Simulation summary

Within r2SCAN, monoclinic zirconia (No. 14) is found to have an average nearest-neighbor distance at the 7-coordinate Zr site of 2.163 Å.